DFT results

| Formula | Space group | System | lab value | Method | Remark | Result |
|---|---|---|---|---|---|---|
| cubic silver(I) phosphate | - | - | refractive index = 1.975 (cubic H2_1, at 589 nm) | hybrid DFT (HSE06) | - | ε_inf 3.68; refractive index (RI) 1.92; refractive index anisotropy (Δn) 0.000; R (below E_g) 0.099; high-frequency polarizability α_∞ 12.3 Å³ per formula unit |
| Li₈Bi₂PdO₁₀ | C2/m, no. 12 | - | - | DFT (r2SCAN) | - | rms displacement of Pd along the a axis at 298 K 0.073 Å; RMS atomic displacement (Pd, b axis, 298 K) 0.085 Å; √⟨u_c²⟩ of Pd at 298 K 0.064 Å; rms displacement of O along the a axis at 298 K 0.089 Å; RMS atomic displacement (O, b axis, 298 K) 0.094 Å; √⟨u_c²⟩ of O at 298 K 0.095 Å |
| Nb2FePtSn2 | I-42d | electrons | - | r2SCAN+SOC | The undoped crystal's own electrons and holes change the coefficient by 10 μV/K or more up to 10¹⁸ per cm³ at 600 K and up to 10¹⁹ at 900 K, and the second set's often at heavier doping and lower temperature too. Those values hang on the gap, and on giving electrons and holes the same relaxation time. HSE06 gives these bands a gap of 1.08 eV | maximum power factor per unit relaxation time (PF/τ) at 300 K 8.2 ×10¹⁰ W/(m K² s); maximum power factor per unit relaxation time (PF/τ) at 600 K 20 ×10¹⁰ W/(m K² s); maximum power factor per unit relaxation time (PF/τ) at 900 K 30 ×10¹⁰ W/(m K² s) |
| SrMgCr(PO₄)₂ | P1̄, no. 2 | temperature: 600 K | - | r2SCAN+U | - | lattice contribution to the thermal conductivity 1.3 W/(m·K); isotope-pure lattice thermal conductivity (LTC) 1.3 W/(m·K); lattice thermal conductivity of a polycrystal with 100 nm grains 1.2 W/(m·K); thermal diffusivity α (lattice only) 0.42 mm²/s; constant-volume volumetric heat capacity ρc_v 3.06 MJ/(m³ K); heat-capacity-weighted anharmonic linewidth-to-frequency ratio in percent 7.5 |
| BaPt4As6 | C2/c | - | - | HSE06+SOC | - | undoped conductivity-to-relaxation-time ratio in the third most conductive principal direction at 300 K 6e-06 ×10¹⁸ per Ω m s; undoped conductivity-to-relaxation-time ratio in the third most conductive principal direction at 600 K 0.0094 ×10¹⁸ per Ω m s; undoped conductivity-to-relaxation-time ratio in the third most conductive principal direction at 900 K 0.14 ×10¹⁸ per Ω m s |
| lithium monophosphide | P2₁/c, no. 14 | - | - | DFT (r2SCAN) | - | strongest infrared line wavenumber 224 cm^-1; intensity of the strongest IR band 172 km/mol; infrared intensity sum 815 km/mol; maximum polar-mode LO frequency ω_LO 432 cm^-1 |
| CaMo₂O₇ | P2₁, no. 4 | - | - | hybrid DFT (HSE06) | - | ε_inf 2.68; refractive index (RI) 1.64; refractive index anisotropy (Δn) 0.083; R (below E_g) 0.058; high-frequency polarizability α_∞ 15.8 Å³ per formula unit |
| sodium cadmium sulfate | C2/c, no. 15 | - | - | hybrid DFT (HSE06) | - | ε_inf 2.46; refractive index (RI) 1.57; refractive index anisotropy (Δn) 0.025; R (below E_g) 0.049; high-frequency polarizability α_∞ 12.6 Å³ per formula unit |
| olivine-type Mn₂SiSe₄ | - | temperature: 300 K | - | DFT (r2SCAN) | - | wavenumber below which modes carry 50% of the heat in a polycrystal with 100 nm grains 47 cm^-1; wavenumber below which modes carry 90% of the heat in a polycrystal with 100 nm grains 120 cm^-1 |
| Cu₂InAlSe₄ | I4̄2m, no. 121 | conduction electrons | - | HSE06+SOC | - | thermopower S with 1e+18 carriers/cm³ at 600 K -334 μV/K; thermopower S with 1e+19 carriers/cm³ at 600 K -155 μV/K; thermopower S with 1e+20 carriers/cm³ at 600 K -58 μV/K |
| FeSiP₃O₁₁ | R3̄c, no. 167 | - | - | r2SCAN+U | - | E_hull 0.0 meV per atom; mass per unit volume 2.99 g/cm3 |
| Ba₂GaHP₄O₁₄ | P1̄, no. 2 | conduction electrons | - | r2SCAN+SOC | - | maximum power factor per unit relaxation time (PF/τ) at 300 K 2.9 ×10¹⁰ W/(m K² s); maximum power factor per unit relaxation time (PF/τ) at 600 K 7.9 ×10¹⁰ W/(m K² s); maximum power factor per unit relaxation time (PF/τ) at 900 K 13 ×10¹⁰ W/(m K² s) |
| RbMo(SO₄)₂ | P3̄, no. 147 | - | - | r2SCAN+U | - | √⟨u_c²⟩ of Rb at 298 K 0.165 Å; root-mean-square displacement of rubidium perpendicular to the c axis at 298 K 0.138 Å; √⟨u_c²⟩ of Mo at 298 K 0.098 Å; root-mean-square displacement of molybdenum perpendicular to the c axis at 298 K 0.079 Å; √⟨u_c²⟩ of S at 298 K 0.101 Å; root-mean-square displacement of sulfur perpendicular to the c axis at 298 K 0.086 Å |
| Sr₃SiO | Pnma, no. 62 | temperature: 300 K | - | r2SCAN+rVV10 | - | upper cut-off frequency enclosing 50% of the integrated spectral thermal conductivity κ(ω) 62 cm^-1; upper cut-off frequency enclosing 90% of the integrated spectral thermal conductivity κ(ω) 149 cm^-1 |
| Bi₂AsS₂ | C2/m, no. 12 | temperature: 600 K | - | r2SCAN+rVV10 | - | intragrain lattice thermal conductivity along a for a grain size of 100 nm 0.50 W/(m·K); intragranular κ_lat along the b axis (grain size 100 nm) 1.4 W/(m·K); lattice thermal conductivity along the c axis within a single 100 nm grain 0.54 W/(m·K) |
| Sr₂CdUO₆ | P2₁/c, no. 14 | - | - | DFT (r2SCAN) | - | rms displacement of Sr along the a axis at 298 K 0.090 Å; RMS atomic displacement (Sr, b axis, 298 K) 0.089 Å; √⟨u_c²⟩ of Sr at 298 K 0.094 Å; rms displacement of Cd along the a axis at 298 K 0.079 Å; RMS atomic displacement (Cd, b axis, 298 K) 0.076 Å; √⟨u_c²⟩ of Cd at 298 K 0.076 Å |
| Li₂VO₂(PO₄) | Pna2₁, no. 33 | - | - | DFT (r2SCAN) | - | maximum polar-mode LO frequency ω_LO 1180 cm^-1 |
| CuSeO4 | Pnma | - | - | DFT (r2SCAN) | - | square root of the per-axis mean-square displacement (MSD) of Cu at 0 K 0.045 Å; square root of the per-axis mean-square displacement (MSD) of Se at 0 K 0.036 Å; square root of the per-axis mean-square displacement (MSD) of O at 0 K 0.062 Å |
| LuCuO₂ | R3̄m, no. 166 | conduction electrons | - | r2SCAN+SOC | - | thermopower S with 1e+18 carriers/cm³ at 600 K -565 μV/K; thermopower S with 1e+19 carriers/cm³ at 600 K -370 μV/K; thermopower S with 1e+20 carriers/cm³ at 600 K -196 μV/K; thermopower S with 1e+21 carriers/cm³ at 600 K -104 μV/K |
| scheelite-type scandium orthovanadate | I4₁/a, no. 88 | - | - | DFT (r2SCAN) | - | scandium phonon band centre 234 cm^-1; vanadium phonon band centre 390 cm^-1; oxygen phonon band centre 447 cm^-1 |
| GdPdBi | F4̄3m, no. 216 | - | - | r2SCAN+rVV10 | - | pressure dependence ∂ν_i/∂P of the highest-frequency vibration 3.6 cm-1/GPa; γ_i of the highest-frequency mode 2.30; lowest mode Grüneisen parameter γ_i, excluding modes below 50 cm-1 1.9; elastic bulk modulus 88 GPa |
| PtAs2 | Pa-3 | at 300 K | - | DFT (r2SCAN) | - | wavenumber below which modes carry 50% of the heat in a polycrystal with 100 nm grains 87 cm^-1; wavenumber below which modes carry 90% of the heat in a polycrystal with 100 nm grains 163 cm^-1 |
| HfOSe | P2₁3, no. 198 | - | - | DFT (r2SCAN) | signs depend on the cell's orientation | r41 -2.73 pm/V |
| VP2O7 | C2/c | - | - | r2SCAN+U and HSE06 | - | strongest infrared line wavenumber 1241 cm^-1; intensity of the strongest IR band 1998 km/mol; infrared intensity sum 8734 km/mol; maximum polar-mode LO frequency ω_LO 1366 cm^-1 |